Simulation summary

With MPB, on r²SCAN with the gap of HSE06, we obtain for spodumene (LiAlSi2O6) a shortest wavelength at which a waveguide's dispersion is anomalous of 558 nm. Calculations on GaAl2BO6 in Pna21, no. 33 with MPB, on r²SCAN with the gap of HSE06 yield a shortest wavelength at which a waveguide's dispersion is anomalous of 499 nm. With MPB, on r²SCAN with the gap of HSE06, we obtain for LiLuMo2O8 in I-4, no. 82 a shortest wavelength at which a waveguide's dispersion is anomalous of 614 nm. With MPB, on r²SCAN with the gap of G0W0@r²SCAN, we obtain for Be2Si3CN4 in I-4m2, no. 119 (gap: G0W0) a shortest wavelength at which a waveguide's dispersion is anomalous of 467 nm. Calculations on AgGaP2Se6 in P-31c, no. 163 with MPB, on r²SCAN with the gap of HSE06 (remark: the shortest wavelength that was tried) yield a shortest wavelength at which a waveguide's dispersion is anomalous of 1001 nm. Calculations on rhombohedral BaTiO3 in R3m with MPB, on r²SCAN with the gap of HSE06 yield a shortest wavelength at which a waveguide's dispersion is anomalous of 648 nm. Calculations on ordered Cd0.5Zn0.5S in I-42d, no. 122 with MPB, on r²SCAN with the gap of HSE06 yield a shortest wavelength at which a waveguide's dispersion is anomalous of 753 nm. With MPB, on r²SCAN with the gap of HSE06, we obtain for Hf2SnO6 in P21/c, no. 14 (gap: HSE06) a shortest wavelength at which a waveguide's dispersion is anomalous of 545 nm. With MPB, on r²SCAN+rVV10 with the gap of HSE06, we obtain for BeInAlSiAs4 in I-4 (remark: the shortest wavelength that was tried) a shortest wavelength at which a waveguide's dispersion is anomalous of 799 nm. Calculations on LaBiMgSiO6 in P21, no. 4 with MPB, on r²SCAN with the gap of HSE06 yield a shortest wavelength at which a waveguide's dispersion is anomalous of 589 nm. With MPB, on r²SCAN with the gap of HSE06, we obtain for TiSn7O16 in Immm, no. 71 a shortest wavelength at which a waveguide's dispersion is anomalous of 631 nm. Calculations on LiSiB6 in Cmce, no. 64 with MPB, on r²SCAN+rVV10 with the gap of HSE06 yield a shortest wavelength at which a waveguide's dispersion is anomalous of 646 nm. With MPB, on r²SCAN+rVV10 with the gap of HSE06, we obtain for Al4AsP3 in Amm2 (remark: the shortest wavelength that was tried) a shortest wavelength at which a waveguide's dispersion is anomalous of 688 nm. With MPB, on r²SCAN+rVV10 with the gap of HSE06, we obtain for Mg2CdTe3 in Imm2, no. 44 a shortest wavelength at which a waveguide's dispersion is anomalous of 831 nm. With MPB, on r²SCAN with the gap of HSE06, we obtain for Ba2Sr2LaAl3Ta2O15 in R-3m, no. 166 a shortest wavelength at which a waveguide's dispersion is anomalous of 574 nm. Calculations on Lu2ZrS5 in Pnma, no. 62 with MPB, on r²SCAN+rVV10 with the gap of HSE06 yield a shortest wavelength at which a waveguide's dispersion is anomalous of 698 nm.